DFT results

[r²SCAN shifted to the HSE06 gap] K2ClF6 (C2/m, #12): α_direct at λ = 589 nm = 3.8 per μm, ideal PCE at 0.5 μm absorber thickness (direct transitions only) = 15.7 %
[r²SCAN+U shifted to the HSE06 gap] Mn15O28 (P-1, #2): α_direct at λ = 589 nm = 16 per μm
[r²SCAN+rVV10 shifted to the HSE06 gap] KAgZnCl5 (C2/c, #15): α_direct at λ = 589 nm = 11 per μm
[r²SCAN+U shifted to the HSE06 gap] Li2Mn5O10 (P-1): α_direct at λ = 589 nm = 7.2 per μm